Calculated properties

With DFT (LDA), we obtain for parallel CdI2-type ZnCl2-on-HfS2 bilayer, AbC BcA stacked (sites lettered from the bottom, anions in capitals, strained to a common lattice) (remark: not checked against measurements) a valence band maximum with respect to the top-surface vacuum level of -6.234 eV and an E_CBM w.r.t. the vacuum above the top surface of -5.435 eV. Calculations on a single Pt adatom on the W(100) surface with r2SCAN+rVV10 (remark: this method missed its lab check on barriers; a lower route may have been missed; the slab's magnetism may be an artefact) yield a surface migration energy by the hopping mechanism, easiest direction of 0.842 eV. Calculations on a fluorine substitutional on oxygen (FO) in zircon-type ZrSiO4 (net spin 1 μB at charge 0 and 0 μB at charge -1, in a metastable form at charge 0) with HISS (remark: one charge is never the lowest (negative U); such values missed their lab check) yield a ΔE_rel at q = 0, initial geometry q = -1 of 1.98 eV, a Huang–Rhys factor S for relaxation in charge state 0 from the geometry of charge state -1 of 38, an effective phonon frequency ħΩ for charge state 0 in the 0/-1 configuration coordinate diagram of 48 meV, a ΔE_rel at q = -1, initial geometry q = 0 of 1.92 eV, a Huang–Rhys factor S for relaxation in charge state -1 from the geometry of charge state 0 of 29 and an effective phonon frequency ħΩ for charge state -1 in the 0/-1 configuration coordinate diagram of 62 meV. Calculations on an O atom (bonded to 3 In and 1 Zn; 3.85 Å from the defect) at interstitial H (charge -1; as H on metal; nearest metals In at 1.7 Å, In at 2.0 Å, In at 3.1 Å, In at 3.5 Å and Ga at 3.7 Å) in amorphous oxide with a metal composition of In:Ga:Zn = 10:1:1 with HSE06 on r2SCAN geometries (remark: such values missed their lab check; a learned potential made the glass; usually not the lowest form at this charge) yield a nuclear quadrupole coupling constant C_Q of ¹⁷O of 2.00 MHz. With DFT-r2SCAN, we obtain for Ta substituting for Al at the (112)[1-10] symmetric tilt grain boundary in θ-CuAl2 (most stable site, one solute atom per 0.83 nm²) a r_min(Ta–Al) measured from the solute of 2.72 angstrom, a r_min(Ta–Cu) measured from the solute of 2.74 angstrom and an atomic volume of the Ta solute (Voronoi) of 15.9 Å3. Calculations on the gas-phase ligand exchange CoCl2 + AlI3 → CoClI + AlClI2 with PBE0-D3(BJ)//ωB97X-D3(BJ) (remark: not checked against measurements) yield a Δ_rH(298 K) of -23.6 kJ mol⁻¹. With RPBE-D3//r2SCAN+rVV10, we obtain for RuO4 adsorbed on Si0.5Ge0.5(100), with OH on each dimer's Si and H on its Ge, on alternate sides of the row (coverage 0.82 per nm², intact) (remark: not checked against measurements; one random arrangement of the alloy; at best metastable, as a reacted form is lower in r2SCAN+rVV10; a bond of the surface opens) an electronic adsorption energy ΔE_ads, exothermic negative of -1.75 eV. Calculations on the second intermediate in the aqueous oxidation of the Si-Si bond of Si(AsH2)(SiH3)(OH)-SiH3 (a cluster model of silicon with arsenic) by H2O2 (3 further explicit waters, etchant at 1 mol/L, multistep oxidation; at this point: adduct) with B3LYP-D4/C-PCM yield a Si(central)–Si(leaving) bond length of 2.355 angstrom. Calculations on substitutional nitrogen (N_O) with additional hydrogen near the a-Al2O3/a-In3GaZn2O8 heterointerface (2.4 Å into the amorphous In3GaZn2O8 from interface 1) with DFT-HSE06 (remark: one site in one model; the passivant doesn't stay bonded at the defect; its depth differs with its charge; this method missed its lab check) yield a Fermi-contact term A_iso for N-14, atom of highest spin density, q = +4 of 36.7 MHz. Calculations on an iron substitutional on titanium (FeTi) in rhombohedral barium titanate (R3m, no. 160) with DFT-r2SCAN yield an unpaired-electron count n_unp at a net charge of +3 of 5, an unpaired-electron count n_unp at a net charge of +2 of 4, an unpaired-electron count n_unp at a net charge of +1 of 3, an unpaired-electron count n_unp at a net charge of -1 of 5, an unpaired-electron count n_unp at a net charge of -2 of 4 and a Fe site-projected magnetic moment inside the PAW augmentation sphere, defect charge +3 of 2.38 μB. Calculations on a phosphorus antisite on the gallium site (PGa) in gallium phosphide (GaP) (charge 0, C3v symmetry, local vibrational mode: the 2nd highest of 3, mostly of atoms other than the defect's P, 2-fold degenerate, in a phonon gap) with DFT-r2SCAN yield a mode kinetic energy fraction on the largest contributor of the 3 P neighbors 2.23 Å from the defect's P of 0.19, a mode kinetic energy fraction on the 2nd largest contributor of the 3 P neighbors 2.23 Å from the defect's P of 0.16, a mode kinetic energy fraction on the 3rd largest contributor of the 3 P neighbours 2.23 Å from the defect's P of 0.16 and a KE(defect P)/KE(mode) of 0.04. Calculations on Rh_i in a-SiCN:H ([H] = 21 at.%) (charge +2, mean over cells' lowest sites) with DFT-r2SCAN (remark: this method missed its lab check; the glass is a bond-switching model; the guest binds to a flaw of the glass in some cells; charge or spin leaves the guest in some cells) yield a nearest-neighbour distance from Rh of 1.65 angstrom. With HSE06 ΔSCF on r2SCAN+rVV10 geometries, we obtain for an O atom (in C2H3O2; bonded to C, and to Al of the surface; accepting an H bond from O; one of 2 alike) of reacted acetic acid (split into C2H3O2 (on Al) and H (on O)) on bare (1-102) surface of α-Al2O3 (coverage 0.82 per nm²) (remark: not checked against measurements; other products may be lower) a chemical shift ΔE_b of the oxygen 1s binding energy relative to oxygen bonded to carbon in AcOH vapour of -0.49 eV. Calculations on cubic ruthenium (Ru) (Fm-3m, no. 225) (in shear on (111) along [-1-12], other stresses relaxed) with DFT-r2SCAN (remark: past the first instability in r2SCAN) yield a change in volume when sheared to 28% strain of 3.9 %. Calculations on Ga on Zn's site next to N on O's site in wurtzite ZnO (P63mc) (charge +1, spin 1/2, about Cs symmetry, nucleus: Zn with 3 O at 1.96 to 1.99 Å and 1 N at 2.00 Å, 2.0 Å from the atom with the most spin, mean of 2 alike) with DD-PBE0 on HSE06 geometries yield a ⁶⁷Zn electric quadrupole coupling e²qQ/h of 7.96 MHz and an atomic spin population (Voronoi partitioning) of 0.019 electrons. With DFT-r2SCAN, we obtain for an O atom (bonded to 3 In; 2.92 Å from the defect) at an O vacancy with one H 2.6 Å away (charge -1; as H on metal; the missing O was bonded to 2 In and 1 Ga; the metals nearest to the vacant site are In at 1.4 Å, In at 1.9 Å, Ga at 2.2 Å, In at 3.4 Å and In at 3.4 Å) in amorphous indium gallium oxide with an atomic In:Ga ratio of 2:1 (remark: such values missed their lab check; a learned potential made the glass; metals trap two of the electrons, and in HSE06 such forms are almost never as stable as charge +1) a nuclear quadrupole coupling constant C_Q of ¹⁷O of 2.93 MHz and a quadrupolar asymmetry of 0.42.